1. Cd$_{3}$Hg$_{3}$SSe$_{5}$ (No. 8): PBEsol computed E$_{g}$ 0.00 eV